C6H4CuN6O2 (P21/m) was studied in r²SCAN+rVV10 shifted to the HSE06 gap, where its direct absorption edge (α = 1 μm⁻¹) equals 3.96 eV, its theoretical E$_{onset}$ − E$_g$ equals 0.05 eV, its direct absorption edge (α = 10 μm⁻¹) equals 4.03 eV, its coefficient of direct absorption for 589 nm light equals 0.00 per μm and its η$_{max}$ of an ideal 0.5 μm thick solar cell (direct transitions only) equals 0.0 %. RbSi$_3$As$_3$ (Pbam, no. 55) was studied in r²SCAN+rVV10, where its density-of-states mass of conduction electrons equals 1.3 mₑ, its effective density of states in the conduction band at 300 K equals 3.7e+19 cm^-3, its CB1–CB2 separation equals 0.00 eV, its hole effective mass m$_p$* equals 3.2 mₑ, its hole density-of-states effective mass equals 6.5 mₑ and its N$_v$ at 300 K equals 4.1e+20 cm^-3. C11H12ClNO4S (P-1) was studied in r²SCAN+rVV10, where its theoretical energy gap equals 2.98 eV. SrMg2Sn2 (P4/nmm) was studied in r²SCAN, where its average Bader charge of Sr equals 1.41 e, its average Bader charge of Mg equals 1.46 e and its average Bader charge of Sn equals -2.16 e. Ta$_3$Ga$_2$N (P4$_1$32, no. 213) was studied in r²SCAN, where its Re(ε) at 633 nm equals 5.5 and its imaginary permittivity ε″ at 633 nm equals 22. Within r²SCAN+U, K$_4$U$_3$PuO$_{12}$ (C2/m, no. 12) is found to have a size of the spin moment per plutonium atom with spin-orbit interaction included of 3.38 μ_B. Within r²SCAN+rVV10, K2CuP (Cmcm) is found to have an electron effective mass m* of 0.41 mₑ. LiCuIn$_2$Se$_4$ (I$\bar{4}$, no. 82) was studied in r²SCAN+rVV10, where its electron effective mass m* equals 0.14 mₑ. Within r²SCAN, Sc6Cu5Au (Cmmm) is found to have a reflectance at 450 nm of 28 %, a reflectance at 550 nm of 37 %, a reflectance at 633 nm of 48 % and a reflectance at 650 nm of 50 %. LaIrGe (P2$_1$3, no. 198) was studied in r²SCAN, where its density of states at the Fermi energy including spin-orbit interaction equals 0.28 per eV per atom. Ti$_4$CSb$_2$P (P$\bar{3}$m1, no. 164) was studied in r²SCAN, where its shear modulus equals 33.5 GPa, its Young's modulus E equals 92.7 GPa, its Poisson coefficient equals 0.39, its calculated density equals 6.05 g/cc, its bulk modulus −V(∂P/∂V) equals 135 GPa and its A$_U$ equals 22. Within r²SCAN+rVV10 shifted to the HSE06 gap, CdF2·H2O (Cmc21) is found to have a refractive index for 589 nm light polarised parallel to the a-axis of 1.61, an index of refraction along b at a wavelength of 589 nm of 1.64 and a refractive index at 589 nm for light polarized along c of 1.63. Sr$_3$CuGa$_2$ (Pnma, no. 62) was studied in r²SCAN, where its avg. Bader vol. (Sr) equals 23.9 Å³, its avg. Bader vol. (Cu) equals 25.6 Å³ and its avg. Bader vol. (Ga) equals 42.9 Å³. Within r²SCAN, PtGeSi (P2$_1$/c, no. 14) is found to have a Re(ε) at 633 nm of -1.2 and an imaginary permittivity ε″ at 633 nm of 12. Within r²SCAN, Ca$_3$Pd$_2$Ag$_3$ (P$\bar{6}$2m, no. 189) is found to have a small-sphere absorption in water over the 400–700 nm range of 33 μm²/μm³ and a small-sphere absorption in water over the 700–1350 nm range of 7.2 μm²/μm³. LaCu$_2$As$_2$O$_4$Se$_2$ (C2/m, no. 12) was studied in r²SCAN, where its number of 4s electrons per arsenic atom in filled states equals 1.4, its occupied As 4s band centre relative to E$_F$ equals -8.15 eV, its number of 4p electrons per arsenic atom in filled states equals 1.8, its occupied As 4p band centre relative to E$_F$ equals -4.50 eV, its number of 2p electrons per oxygen atom in filled states equals 4.8 and its occupied O 2p band centre relative to E$_F$ equals -3.70 eV. Within r²SCAN, La2GaGe (P21/m) is found to have a plasma energy ħω_p of 2.19 eV, a r.m.s. Fermi speed of 3.81 ×10⁵ m/s, a resistivity–mean free path product (ρλ) of 41.0 ×10⁻¹⁶ Ω m², a smallest principal plasma frequency of 1.01 eV, a plasma frequency along the direction where it is highest of 3.14 eV and a ρλ product along the best axis of 20.7 ×10⁻¹⁶ Ω m². Within r²SCAN, Sc$_4$PdCuGa$_2$ (R$\bar{3}$m, no. 166) is found to have a formation energy from the elements of -0.64 eV per atom. Within r²SCAN+rVV10, Li4I3Br (Pmn21) is found to have an average Bader charge of Li of 0.89 e, an average Bader charge of I of -0.89 e and an average Bader charge of Br of -0.92 e. Within r²SCAN+U, orthorhombic bismuth manganite is found to have a Curie point T$_c$ of 246 K, a mean-field ordering temperature of 347 K, a Curie–Weiss temperature of 347 K, a bandwidth of the spin-wave dispersion of 90 meV, a spin-wave stiffness coefficient of 113 meV Å² and an exchange stiffness A of 3.0 pJ/m. In experiments on BiMnO3 (perovskite), the Curie temperature is -170 °C (prepared at 40 kbar and 700 C). In experiments on BiMnO3 (phase not stated), the Curie-Weiss temperature is 126 K. Li$_6$Po$_2$Se (I4/mmm, no. 139) was studied in r²SCAN, where its electron effective mass m* equals 0.39 mₑ. Within r²SCAN, Mg$_2$Pd$_3$Pt$_3$ (Pmmm, no. 47) is found to have an avg. Bader vol. (Mg) of 5.1 Å³, an avg. Bader vol. (Pd) of 17.1 Å³ and an avg. Bader vol. (Pt) of 19.9 Å³. DyMn$_{12}$ (I$\bar{4}$m2, no. 119) was studied in r²SCAN, where its bulk modulus equals 67 GPa. Hf2Fe3Si4 (Cmce) was studied in r²SCAN, where its ρλ figure of merit along the worst transport axis equals 45.6 ×10⁻¹⁶ Ω m² and its transport spin polarization equals 10 %. Within r²SCAN, Zr$_2$Zn$_2$InGa (P$\bar{6}$m2, no. 187) is found to have a formation energy from the elements of -0.43 eV per atom. C$_{13}$H$_{20}$BrNO$_4$ (P$\bar{1}$, no. 2) was studied in r²SCAN+rVV10, where its number of 2p electrons per nitrogen atom in filled states equals 3.6, its barycentre of the filled part of the N 2p band referenced to the valence band edge E$_v$ equals -5.23 eV, its number of 4p electrons per bromine atom in filled states equals 5.2 and its barycentre of the filled part of the Br 4p band referenced to the valence band edge E$_v$ equals -1.41 eV. C$_{10}$H$_{14}$B$_2$Cl$_4$MnN$_2$O$_4$ (P$\bar{1}$, no. 2) was studied in r²SCAN+rVV10, where its density-of-states mass of conduction electrons equals 3.3 mₑ, its effective density of states in the conduction band at 300 K equals 1.5e+20 cm^-3, its energy offset of the next same-spin conduction band equals 0.00 eV, its hole density-of-states effective mass equals 9.5 mₑ, its N$_v$ at 300 K equals 7.4e+20 cm^-3 and its VB1–VB2 splitting in the spin channel of the VBM equals 0.02 eV. Ca2IrZn3Ge4 (P-4m2) was studied in r²SCAN, where its avg. Bader vol. (Ca) equals 14.1 Å³, its avg. Bader vol. (Ir) equals 24.4 Å³, its avg. Bader vol. (Zn) equals 16.1 Å³ and its avg. Bader vol. (Ge) equals 21.4 Å³. PdZn8 (I4/mmm) was studied in r²SCAN, where its ρλ figure of merit along the worst transport axis equals 11.9 ×10⁻¹⁶ Ω m². Within r²SCAN, La$_3$Ru$_3$Zn$_8$ (Immm, no. 71) is found to have a number of 3d electrons per zinc atom in filled states of 10 and an occupied Zn 3d band centre relative to E$_F$ of -7.30 eV. Within r²SCAN, La$_8$Sn$_5$As (I$\bar{4}$, no. 82) is found to have an average Bader charge of La of 1.37 e, an average Bader charge of Sn of -1.83 e and an average Bader charge of As of -1.79 e. Within r²SCAN, Fr2 O12 Te3 U1 (R-3m) is found to have an atomic volume of 16.6 A^3/atom.